DFT results

RPBE//rev-vdW-DF2 predicts that the reaction Ti(Cp)* → Ti* + (Cp)* on Si/Ti-terminated C54-TiSi2(131) (axes a < b < c) (remark: this method puts whole depositions too far uphill) has a reaction energy with each species adsorbed separately of 0.89 eV.

PBEsol on r2SCAN+rVV10 geometries gives titanium-deficient F-doped rutile TiO2 (4 O-site F and 1 Ti vacancy in 8 f.u.) (minimum-energy configuration among those sampled, fully optimized, C2/m symmetry, axes as in undistorted rutile, ordered a ≤ b) (remark: not checked against measurements) an average fluorine Born charge along a of -1.45 e, a mean Born effective charge Z*bb of F of -1.45 e and a mean Born effective charge Z*cc of F of -1.94 e.

optB88-vdW//rev-vdW-DF2 gives the reaction Ru(C6H6)(chd)* → Ru(C6H6)* + chd* on Ru(0001) precovered with 7.5 H per nm² (1.59 nm² cell, chd: 1,3-cyclohexadiene) (remark: the same calculation in rev-vdW-DF2 missed its lab check on clean surfaces' barriers; only an estimate, as no saddle converged) an ETS − EIS, with the adsorbed reactant as initial state of 3.23 eV and a TS energy vs. gas-phase reactant of 1.69 eV.

r2SCAN + SOC gives tetragonal La1 Mg1 Si2 (I41/amd) (cell and coordinates from the r²SCAN meta-GGA) a Sharvin conductance per unit area through the (001) plane of 0.130 ×10¹⁵ S/m², a Sharvin conductance per unit area through the (100) plane of 0.247 ×10¹⁵ S/m², a Sharvin conductance per unit area through the (110) plane of 0.248 ×10¹⁵ S/m², a Sharvin conductance per unit area through the (101) plane of 0.248 ×10¹⁵ S/m² and a Sharvin conductance per unit area through the (111) plane of 0.248 ×10¹⁵ S/m².

r2SCAN+rVV10 predicts that the band of the bend of SiH bonded to three C (10 modes per cell) at the reacting site before the step Si-H* + HfCl4 → Si-HfCl3* + HCl on H-terminated 4H-SiC(0001) (one H per surface Si atom) (computational cell 1.0 nm² in area) has a lowest harmonic normal-mode frequency within the band of 772 cm-1 and a harmonic vibrational frequency of the band's highest mode of 817 cm-1.

DFT (r2SCAN) gives a Ga atom (bonded to 4 O; 3.31 Å from the defect) at interstitial H (charge -1; as H on metal; nearest metals Ga at 1.5 Å, Zn at 1.7 Å, Ga at 2.9 Å, Ga at 3.3 Å and Ga at 3.4 Å) in amorphous 1:4:1 indium-gallium-zinc oxide (remark: such values missed their lab check; a learned potential made the glass; usually not the lowest form at this charge) a C_Q (e²qQ/h) of ⁷¹Ga of -23.5 MHz and an electric field gradient asymmetry parameter of 0.89.

DFT (r2SCAN) predicts that palladium substituting for gallium in β-gallium(III) oxide (C2/m) (ground-state configuration in each charge state) (remark: not checked against measurements) has a relaxation volume at charge +1, Fermi level at the top of the valence band of 1.7 Å^3, a relaxation volume ΔV_rel of the +1 charge state, Fermi energy at the conduction band edge of 8.9 Å^3, a formation energy shift per percent of tensile biaxial (001) strain, q = +1, at EF = EV of -22 meV/% and a ∂E_form/∂ε for [100] uniaxial loading with free lateral relaxation, tensile strain positive, charge +1, Fermi energy at the VBM of 8 meV/%.

PBEsol ΔSCF on r2SCAN+rVV10 geometries gives a Si atom (in C2H6Si; bonded to 2 C, and to 2 O of the surface) of the adsorbed product of the step O-H* + O-SiMe2(NMe2)* → (O)2SiMe2* + HNMe2 (earlier: SiMe2(NMe2)2 binds at O-H and loses NMe2 as HNMe2) on hydroxyl-covered (0001) face of alpha-Al2O3 bearing 15.3 bridged OH groups per square nanometre (coverage 0.73 × 10¹⁴ cm⁻²) (remark: not checked against measurements; the product may have lower forms) a Si 2p3/2 CLS w.r.t. Si coordinated to 2 N and 2 C in the free Me2Si(NMe2)2 molecule of -0.80 eV.

transition-state theory on r2SCAN+rVV10 predicts that the reaction Mo(CO)6 → Mo(CO)5* + CO on amorphous Si3N4 with 4.3 NH2 and 4.3 NH per nm² (1.16 nm² cell, gas at 10 Pa) (remark: this method missed its lab check on sticking probabilities; its edge-sharing tetrahedra may be unusually reactive; one patch of a glass that a learned potential made; the slab has a lower form) has an Arrhenius activation energy at 250 °C, relative to the adsorbed state of 1.08 eV, a log10 of the frequency factor for reaction of the adsorbed molecule in s⁻¹ at 250 °C of 12.6, a log10 of the rate constant from the adsorbed state in s⁻¹ at 250 °C of 2.2, a lg(k_rev/s⁻¹), T = 250 °C of 3.4 and a log10 γ (γ = reaction probability per collision) at 250 °C of -10.3.

optB88-vdW//rev-vdW-DF2 gives the surface reaction cyclo[CCCH2CHCCHCH2CH](ads) → cyclo[CCCH2CHCCCH2CH](ads) + H(ads) on Ir(111) (remark: not checked against measurements) a reaction energy with each species adsorbed separately of -0.05 eV.

Experiment gives WSi2 (I4/mmm) a formation enthalpy of -92 kJ/mol (MoSi2-type, C11b, 298 K). optB88-vdW//rev-vdW-DF2 in VASP predicts that tetragonal tungsten disilicide has an E_f of -0.18 eV per atom.

DFT (r2SCAN) predicts that an O atom (bonded to 1 In and 3 Ga; 3.25 Å from the defect) at interstitial H (charge +1; as a hydroxyl; nearest metals Ga at 2.3 Å, In at 2.5 Å, In at 2.5 Å, Ga at 2.7 Å and Ga at 2.9 Å) in amorphous ternary oxide containing indium and gallium in a mole ratio of 1 to 2 (remark: such values missed their lab check; a learned potential made the glass) has a C_Q(¹⁷O) of 2.41 MHz and an electric field gradient asymmetry parameter of 0.79.